## diamond cubic Si (space group #227), Pt at an interstitial site, charge +1, spin 1/2, about C2h symmetry, nucleus: Pt with 6 Si at 2.38 to 2.43 Å, part of the defect, 2.38 Å from the atom with the most spin
PBEsol on HSE06 geometries results
remark: probably depends on the cell's size
integrated spin magnetization in the atom's Voronoi volume: 0.034 electrons